Relaxed structures from a DFT study of Ru(EtCp)2 adsorbed on AlN(0001), with NH2 on three in four of the top Al atoms and NH3 on the rest

They can include metastable forms and reference structures, such as a clean host or a free molecule. Learned potentials proposed many of the starting structures, and made any amorphous part.

A slab (Al48C14H54N60Ru), relaxed in r2SCAN+rVV10 with the first 57 atoms held:
177
Lattice="10.7517 0 0 -5.3759 9.3113 0 0 0 36" pbc="T T F"
H 1.787 0.009 5
H -0.886 1.552 5
H 1.786 3.095 5
H 7.163 3.113 5
H 4.49 4.656 5
H 1.787 6.216 5
H 7.163 6.199 5
H -0.885 7.759 5
H 1.787 9.303 5
N 7.169 0.002 6.022
N 4.48 1.552 6.023
N 9.854 1.552 6.022
N 1.793 3.106 6.022
N 7.169 3.103 6.022
N -0.896 4.656 6.023
N 4.478 4.656 6.022
N -3.583 6.209 6.023
N 1.793 6.206 6.022
N -0.897 7.76 6.023
N 4.48 7.759 6.023
N -3.583 9.31 6.023
Al 3.621 0.063 6.587
Al 0.896 1.552 6.617
Al 6.199 1.552 6.587
Al 3.62 3.041 6.587
Al -1.755 3.167 6.587
Al 0.823 4.656 6.587
Al 6.272 4.656 6.617
Al -1.755 6.144 6.587
Al 3.62 6.271 6.587
Al 0.896 7.76 6.617
Al 6.199 7.759 6.587
Al 3.621 9.248 6.587
N 3.584 0 8.482
N 8.96 0 8.482
N 0.896 1.552 8.482
N 6.272 1.552 8.482
N -1.792 3.104 8.482
N 3.584 3.104 8.482
N 0.896 4.656 8.482
N 6.272 4.656 8.482
N -1.792 6.207 8.482
N 3.584 6.207 8.482
N -4.48 7.759 8.482
N 0.896 7.759 8.482
Al 1.792 0 9.07
Al 7.168 0 9.07
Al -0.896 1.552 9.07
Al 4.48 1.552 9.07
Al 1.792 3.104 9.07
Al 7.168 3.104 9.07
Al -0.896 4.656 9.07
Al 4.48 4.656 9.07
Al -3.584 6.207 9.07
Al 1.792 6.207 9.07
Al -0.896 7.759 9.07
Al 4.48 7.759 9.07
N 1.79 0.008 10.946
N 7.162 6.204 10.945
N -0.889 7.758 10.946
N -0.892 1.549 10.952
N 4.48 1.554 10.957
N 1.786 3.103 10.951
N 7.169 3.107 10.951
N -0.895 4.654 10.959
N 4.483 4.651 10.951
N 1.793 6.213 10.95
N 4.478 7.76 10.957
N 1.788 9.31 10.952
Al 8.954 0.003 11.568
Al 0.895 1.554 11.585
Al 6.277 1.555 11.567
Al 3.574 3.106 11.566
Al 8.96 3.096 11.566
Al 0.903 4.661 11.566
Al 6.272 4.654 11.58
Al -1.798 6.213 11.552
Al 3.585 6.2 11.563
Al -4.474 7.763 11.553
Al 0.898 7.759 11.583
Al -1.793 9.305 11.554
N 3.562 3.099 13.45
N -1.805 6.214 13.427
N 3.598 6.194 13.446
N -4.471 7.768 13.428
N -1.791 9.299 13.43
N 0.895 1.555 13.465
N 6.272 1.563 13.452
N -1.784 3.094 13.45
N 0.902 4.675 13.451
N 6.274 4.654 13.457
N 0.898 7.757 13.463
N 3.572 9.308 13.453
Al 4.471 1.545 13.973
Al -0.901 4.665 13.962
Al 4.489 7.758 13.971
Al 1.799 0.004 14.067
Al 7.154 0.004 14.088
Al 9.858 1.539 14.093
Al 1.767 3.113 14.09
Al 7.178 3.112 14.088
Al 4.489 4.633 14.071
Al 1.813 6.222 14.084
Al 7.159 6.214 14.063
Al -0.898 7.75 14.063
N 1.861 0.1 15.929
N 7.001 0.065 15.93
N 9.873 1.379 15.938
N 4.405 1.486 15.906
N 1.574 3.156 15.931
N 7.282 3.219 15.934
N 4.528 4.441 15.911
N -0.954 4.741 15.89
N 7.035 6.231 15.923
N 1.926 6.381 15.927
N -0.85 7.648 15.925
N 4.568 7.737 15.903
H 0.998 0.547 16.236
H 5.188 0.914 16.239
H 3.501 1.047 16.182
H -1.856 4.357 16.202
H 7.052 5.266 16.248
H -0.875 5.74 16.17
H 5.407 7.181 16.178
H -0.042 8.195 16.225
H 4.665 8.707 16.228
H 4.492 2.447 16.255
H -0.183 4.173 16.252
H 3.632 4.264 16.342
H 3.695 7.328 16.252
H 7.139 0.941 16.411
H 9.029 1.088 16.408
H 7.936 2.64 16.439
H 1.08 6.611 16.432
H -2.939 6.661 16.41
H -1.628 8.088 16.403
H -3.524 8.517 16.405
H -0.385 2.07 16.488
H 1.826 2.357 16.497
H 6.419 3.317 16.453
H 1.751 3.994 16.464
H 5.037 5.103 16.483
H 2.468 5.741 16.488
H 1.98 8.61 16.486
H 3.421 3.309 18.149
H 0.375 5.458 18.051
H 4.436 5.888 18.527
H 6.403 4.313 18.622
H 2.206 7.45 18.6
H -0.053 8.56 18.605
H 6.901 5.977 18.935
H 6.593 0.403 19.031
C 0.362 5.432 19.128
C 3.389 3.386 19.225
C 6.306 5.147 19.321
C 0.701 8.808 19.357
C 4.839 5.547 19.487
C 1.68 7.646 19.541
H -0.853 3.604 19.579
H 2.218 1.57 19.814
C -0.292 4.454 19.937
C 4.001 4.422 20.004
C 0.984 6.398 19.982
C 2.758 2.458 20.108
H 4.76 6.398 20.171
H 6.733 4.832 20.276
H 2.444 7.915 20.277
H 0.18 9.032 20.29
Ru 1.849 4.428 20.367
C -0.081 4.81 21.304
C 0.702 6.006 21.33
C 2.98 2.909 21.444
C 3.746 4.114 21.379
H -0.448 4.272 22.164
H 4.08 4.7 22.223
H 1.028 6.532 22.215
H 2.631 2.425 22.343

A slab (Al48C14H54N60Ru), relaxed in r2SCAN+rVV10 with the first 57 atoms held:
177
Lattice="10.7517 0 0 -5.3759 9.3113 0 0 0 36" pbc="T T F"
H 1.787 0.009 5
H -0.886 1.552 5
H 1.786 3.095 5
H 7.163 3.113 5
H 4.49 4.656 5
H 1.787 6.216 5
H 7.163 6.199 5
H -0.885 7.759 5
H 1.787 9.303 5
N 7.169 0.002 6.022
N 4.48 1.552 6.023
N 9.854 1.552 6.022
N 1.793 3.106 6.022
N 7.169 3.103 6.022
N -0.896 4.656 6.023
N 4.478 4.656 6.022
N -3.583 6.209 6.023
N 1.793 6.206 6.022
N -0.897 7.76 6.023
N 4.48 7.759 6.023
N -3.583 9.31 6.023
Al 3.621 0.063 6.587
Al 0.896 1.552 6.617
Al 6.199 1.552 6.587
Al 3.62 3.041 6.587
Al -1.755 3.167 6.587
Al 0.823 4.656 6.587
Al 6.272 4.656 6.617
Al -1.755 6.144 6.587
Al 3.62 6.271 6.587
Al 0.896 7.76 6.617
Al 6.199 7.759 6.587
Al 3.621 9.248 6.587
N 3.584 0 8.482
N 8.96 0 8.482
N 0.896 1.552 8.482
N 6.272 1.552 8.482
N -1.792 3.104 8.482
N 3.584 3.104 8.482
N 0.896 4.656 8.482
N 6.272 4.656 8.482
N -1.792 6.207 8.482
N 3.584 6.207 8.482
N -4.48 7.759 8.482
N 0.896 7.759 8.482
Al 1.792 0 9.07
Al 7.168 0 9.07
Al -0.896 1.552 9.07
Al 4.48 1.552 9.07
Al 1.792 3.104 9.07
Al 7.168 3.104 9.07
Al -0.896 4.656 9.07
Al 4.48 4.656 9.07
Al -3.584 6.207 9.07
Al 1.792 6.207 9.07
Al -0.896 7.759 9.07
Al 4.48 7.759 9.07
N 1.789 0.006 10.947
N 1.788 3.1 10.947
N 4.485 4.654 10.948
N 1.791 6.213 10.948
N 7.165 6.202 10.947
N -0.889 7.76 10.947
N -0.893 1.551 10.954
N 4.482 1.552 10.957
N 7.168 3.106 10.954
N -0.895 4.654 10.957
N 4.478 7.761 10.957
N 1.789 9.31 10.954
Al 8.955 0.004 11.57
Al 0.894 1.553 11.583
Al 6.277 1.554 11.572
Al 3.578 3.107 11.558
Al 8.959 3.098 11.57
Al 0.904 4.658 11.559
Al 6.272 4.653 11.582
Al -1.794 6.213 11.554
Al 3.582 6.2 11.559
Al -4.474 7.76 11.555
Al 0.898 7.761 11.585
Al -1.794 9.306 11.556
N 3.572 3.105 13.436
N 0.906 4.663 13.437
N -1.794 6.215 13.429
N 3.585 6.196 13.437
N -4.473 7.758 13.431
N -1.796 9.305 13.433
N 0.893 1.553 13.463
N 6.272 1.56 13.461
N -1.786 3.1 13.458
N 6.272 4.652 13.463
N 0.9 7.762 13.466
N 3.576 9.31 13.459
Al 4.467 1.55 13.976
Al -0.891 4.668 13.969
Al 4.486 7.751 13.969
Al 7.157 0.004 14.095
Al 9.859 1.543 14.091
Al 1.782 3.106 14.073
Al 7.175 3.113 14.092
Al 4.48 4.644 14.069
Al -3.582 6.21 14.066
Al 1.8 6.215 14.078
Al -0.898 7.759 14.073
Al -3.582 9.309 14.071
N 1.825 0.047 15.934
N 7.031 0.043 15.942
N 9.894 1.417 15.936
N 4.379 1.559 15.913
N 1.679 3.138 15.936
N 7.289 3.201 15.94
N 4.516 4.523 15.927
N -0.825 4.741 15.9
N 7.119 6.206 15.928
N 1.887 6.297 15.938
N -0.868 7.705 15.935
N 4.529 7.669 15.9
H 0.942 0.461 16.235
H 3.495 1.094 16.196
H 4.401 2.547 16.221
H 0.022 4.23 16.204
H 7.213 5.233 16.225
H -0.783 5.739 16.185
H 5.375 7.131 16.168
H 3.669 7.196 16.229
H -0.066 8.261 16.235
H 5.172 1.036 16.293
H 1.655 2.204 16.332
H -1.666 4.319 16.296
H 5.363 4.929 16.306
H 1.087 6.775 16.34
H 4.6 8.611 16.287
H 7.174 0.925 16.413
H 9.077 1.066 16.414
H 8.011 2.646 16.377
H 2.484 3.562 16.384
H 3.781 5.024 16.414
H 1.879 5.397 16.405
H -2.845 6.663 16.374
H -1.652 8.16 16.387
H -3.549 8.449 16.381
H -0.399 2.102 16.522
H 6.474 3.217 16.538
H 2.02 8.606 16.517
H 5.741 6.198 18.026
H 3.66 9.058 18.427
H 0.261 4.315 18.494
H -2.246 4.165 18.59
H -1.743 5.847 18.635
H -4.603 8.691 18.863
H 4.561 3.983 19.037
C 5.202 6.129 18.96
H 9.836 1.199 19.053
C -1.721 4.909 19.2
C 9.553 0.171 19.292
C -0.272 4.473 19.435
C 4.598 4.955 19.507
C 5.401 8.637 19.661
C 5.03 7.206 19.89
H -0.238 3.54 20.003
H 0.273 5.227 20.006
H 8.838 0.194 20.117
C -2.454 5.084 20.491
H -4.883 9.051 20.558
C 4.049 5.298 20.781
Ru 6.207 5.621 20.818
H 7.544 3.021 20.914
C 4.314 6.683 21.015
H -2.118 7.238 21
C 7.652 4.046 21.238
C -2.522 6.276 21.283
H 3.522 4.631 21.446
H 4.022 7.245 21.89
C 7.185 4.593 22.472
C -3.208 5.976 22.5
H 6.658 4.058 23.246
H -3.417 6.668 23.301
